DFT results

r2SCAN run on Zr3O in P6322, #182, (11-21) surface (remark: on the first side of (11−21), with the saddle 0.50 eV below the gas) finished: barrier to splitting gaseous H2 in r2SCAN = 0 eV
r2SCAN run on LiTiCoSi in F-43m, #216, (110) surface (remark: on (110), nearest to Li and Ti) finished: barrier to splitting gaseous H2 in r2SCAN = 0.046 eV